| compound | symmetry | system | method | remark | result |
|---|---|---|---|---|---|
| adsorbate-free Ru(0001) | - | band of the N-H stretch of NH bonded to C and Ru (one mode per cell) at the reacting site after the step aniline → NHPh* + H* (aniline dissociates at a bond to H), 1.0 nm² surface cell | r²SCAN+rVV10 | the product may have lower forms | mean internuclear distance r of the bonds taking part in the stretch 1.022 Å; bond-parallel Cartesian force constant k∥ between the two bonded atoms 38.4 eV/Å² |
| gas-phase reaction ZnMe(OtBu) → Zn(OtBu) + Me | - | - | ωB97M-V//PBE0-D3(BJ) | this method missed its lab check | reaction enthalpy for bond cleavage at 298 K 319.4 kJ/mol; reaction free energy at 298 K and 1 bar 277 kJ/mol; reaction free energy at 500 K and 1 bar 246 kJ/mol; reaction free energy at 700 K and 1 bar 215 kJ/mol |
| the aqueous equilibrium [Ru(H2O)6]³⁺ + C2H4N4 ⇌ [Ru(C2H4N4)(H2O)5]³⁺ + H2O | - | ligand, in any protonation state: 3-amino-1,2,4-triazole | LC-ωPBE-D3(BJ)/SMD//B3LYP-D4 with no outer waters | the same calculation in ωB97M-V/SMD missed its lab check; the method's mean absolute error on like measurements is 8.8 log units | log10 of the stability constant at 25 °C 12.4 |
| PdHf2H2 | I4/mmm, tetragonal | relaxed using the r2SCAN functional | DFT-r2SCAN | - | G/A (ballistic) across (001) 0.820 ×10¹⁵ S/m²; G/A (ballistic) across (100) 0.876 ×10¹⁵ S/m²; G/A (ballistic) across (110) 0.862 ×10¹⁵ S/m²; G/A (ballistic) across (101) 0.885 ×10¹⁵ S/m²; G/A (ballistic) across (111) 0.874 ×10¹⁵ S/m² |